Calculated properties

amorphous InGaZnO4 (cooled at 270 K/ps), O atom (bonded to 2 In and 1 Zn; 3.92 Å from the defect) at interstitial H (charge -1; as a hydroxyl; nearest metals Ga at 2.3 Å, Ga at 2.3 Å, Zn at 2.4 Å, Zn at 2.5 Å and In at 3.2 Å)
functional: r2SCAN
remark: such values missed their lab check; a learned potential made the glass; metals trap two of the electrons, and in HSE06 such forms are almost never as stable as charge +1; includes a lasting rearrangement of the glass
quadrupole coupling C_Q of ¹⁷O: -3.38 MHz
field-gradient asymmetry η: 0.53

SiCl(OSiH₃)⁻ formation by electron attachment to gas-phase SiCl₂(OSiH₃) with loss of a neutral chlorine atom
functional: B2GP-PLYP-D3(BJ)//ωB97X-D3(BJ)
remark: not checked against measurements
thermochemical threshold energy at 0 K: 2.13 eV